Calculated properties

| crystal | symmetry | method | result | expt. |
|---|---|---|---|---|
| Pd5PtCu2 | P4/nmm, tetragonal | r2SCAN | ρ_calc 12.50 g/cm3; energy above the lowest-energy combination of other phases 15 meV atom⁻¹; energy of cohesion 4.31 eV/atom; density of states at the Fermi level 1.18 per eV per atom | - |
| RbFeO(SO4) | Pca21, orthorhombic | r2SCAN | ρ_calc 3.04 g/cm3; energy above the lowest-energy combination of other phases 41 meV atom⁻¹; energy of cohesion 4.58 eV/atom | - |
| wurtzite ZnSe | P63mc, hexagonal | r2SCAN | ρ_calc 5.26 g/cm3; energy above the lowest-energy combination of other phases -523 meV atom⁻¹; energy of cohesion 2.85 eV/atom | density 5.28 g/cm³ (wurtzite); ZnSe (F-43m): cohesive energy 125 kcal/mol |
| TiMo | Fd-3m, cubic | PBE | ρ_calc 7.46 g/cm3; energy above the lowest-energy combination of other phases 25 meV atom⁻¹; energy of cohesion 5.86 eV/atom; density of states at the Fermi level 1.69 per eV per atom | - |
| cotunnite-type CaH2 | Pnma | PBE | ρ_calc 1.96 g/cm3; energy above the lowest-energy combination of other phases -564 meV atom⁻¹; energy of cohesion 2.71 eV/atom | density 1.9 g/cm³ (distorted PbCl2 type), cohesive energy 2.75 eV per atom |
| NaCl-type LaTe | - | PBE | ρ_calc 6.48 g/cm3; energy of cohesion 4.91 eV/atom; density of states at the Fermi level 0.77 per eV per atom | density 6.68 g/cm³ (cubic, theoretical density) |
| RbSbO3 | R-3, rhombohedral | r²SCAN+rVV10 | ρ_calc 5.19 g/cm3; energy of cohesion 4.23 eV/atom | - |
| SrZn2N2 | Pnma, orthorhombic | r2SCAN | ρ_calc 6.22 g/cm3; energy above the lowest-energy combination of other phases 44 meV atom⁻¹; energy of cohesion 3.25 eV/atom | - |
| Na4GeS4 | P-421c, tetragonal | r2SCAN | ρ_calc 2.39 g/cm3; energy of cohesion 3.36 eV/atom | - |
| Ca3Fe2O6 | I4/mmm | r²SCAN+U | ρ_calc 3.97 g/cm3 | - |
| Mn5As2Te2 | P-3m1, trigonal | r²SCAN+rVV10 | ρ_calc 6.05 g/cm3; energy above the lowest-energy combination of other phases 1 meV atom⁻¹; energy of cohesion 3.63 eV/atom | - |
| vacancy-ordered double perovskite K2PdCl6 | - | r²SCAN+rVV10 | ρ_calc 2.97 g/cm3; energy above the lowest-energy combination of other phases -117 meV atom⁻¹; energy of cohesion 3.04 eV/atom | - |
| Ca3Fe2O4Br2 | I4/mmm, tetragonal | r²SCAN+rVV10 | ρ_calc 4.36 g/cm3; energy above the lowest-energy combination of other phases 55 meV atom⁻¹; energy of cohesion 5.12 eV/atom | - |
| Cu3NiS4 | I-42m, tetragonal | r2SCAN | ρ_calc 4.60 g/cm3; energy above the lowest-energy combination of other phases 21 meV atom⁻¹; energy of cohesion 3.84 eV/atom; density of states at the Fermi level 0.73 per eV per atom | - |
| sodalite-type LaB3C3 | - | r2SCAN | ρ_calc 5.81 g/cm3; energy above the lowest-energy combination of other phases 306 meV atom⁻¹; energy of cohesion 6.61 eV/atom | - |
| Cu2CoCl6 | Pnnm | r²SCAN+rVV10 | ρ_calc 3.61 g/cm3; energy above the lowest-energy combination of other phases 35 meV atom⁻¹; energy of cohesion 3.21 eV/atom | - |